Computed values

With r²SCAN, we obtain for the vacancy-P pair (V_Te–P_Te) in zinc-blende cadmium telluride (charge +1, Cs symmetry, local vibrational mode: the 4th highest of 4 found about its light atoms, mostly of atoms other than the defect's P) (remark: may lie within the host's longitudinal optical band) a fraction of the mode's kinetic energy on a Cd atom 2.46 Å from the defect's P atom of 0.14, a squared amplitude of the normalised mass-weighted eigenvector on a Cd atom 2.51 Å from the defect P, larger of 2 such values of 0.10, a kinetic energy fraction of the mode localized on the smaller contributor of the 2 Cd neighbors at 2.51 Å from the defect P of 0.10, a fraction of the mode's kinetic energy on a Cd atom 2.52 Å from the defect's P atom of 0.08, a modal KE fraction (nearby Te, higher value of 2) of 0.07 and a mode kinetic energy fraction on the smaller contributor of 2 nearby Te atoms of 0.07.